First-principles data

We ran PBEsol on diffusion of the Al vacancy along the Σ9 (221)[1-10] symmetric tilt grain boundary in CsCl-type RuAl (remark: not checked against measurements; not relaxed in its magnetic state) and found that its segregation energy from the same defect in bulk RuAl (negative if bound) is -1.22 eV.
When diffusion of the Al self-interstitial along the coincidence interface of RuAl(110) with Ta-terminated WC-type TaN(0001) (matched at 6:10 surface cells, rotated by 24.7°, TaN strained by 1.6% and -0.5%) is calculated with r²SCAN (remark: this method missed its lab check; an idealized interface; the defect's lowest form includes an antisite, and might come apart), the segregation energy from the same defect in bulk RuAl (negative if bound) is -1.18 eV.
When diffusion of the Ru vacancy along the coincidence interface of RuAl(110) with Si-terminated 3C-SiC(111) (domain-matched at 13:20 surface unit cells, 16.1° twist, SiC carrying strains of 0.8% and -1.3%) is calculated with r²SCAN (remark: this method missed its lab check; an idealized interface), the segregation energy from the same defect in bulk RuAl (negative if bound) is -0.92 eV.